Simulation summary

- Li2ZnGeO4 [C2/m], (010) facet, 7.3 Å thick: HSE06@PBE electron affinity 3.2 eV